| Crystal | Space group | Method | Reflectance (450 nm) [%] | Reflectance (550 nm) [%] | Reflectance (633 nm) [%] | Reflectance (650 nm) [%] |
|---|---|---|---|---|---|---|
| tetragonal Au14InSn | P4/mmm, tetragonal | DFT-r2SCAN | 54 | 66 | 75 | 77 |
| tetragonal La2MgPt3Ga4 | P-4m2, tetragonal | DFT-r2SCAN | 50 | 50 | 56 | 58 |
| Zr5Ga2Sb | I4/mcm | DFT-r2SCAN | 42 | 43 | 45 | 46 |
| hexagonal Ba3ScTe5 | P63/mcm, hexagonal | r2SCAN+rVV10 | 30 | 28 | 24 | 23 |